{"formula": "3C-SiC", "sg": "F-43m", "xc": "DFT-PBE", "remark": "doubtful: it includes the strain energy of another functional's geometry", "ΔE (vs. R3m phase) [meV atom⁻¹]": -1.06}
{"formula": "cubic ZnS", "xc": "PET-MAD-S 1.6 (machine-learned potential)", "ΔE (vs. R3m phase) [meV atom⁻¹]": -0.80}